DFT results

Task: estimate the MGGAC result for a (010)-oriented Ca4PBr5 surface (C2/m) (slab thickness = 6.2 Å).
Answer: ionization potential 4.3 eV

Q: What does HSE06 give for a (010)-oriented Ba2SbSnP surface (P2_1/m) (slab thickness = 4.6 Å)?
A: The ionization potential is 4.0 eV.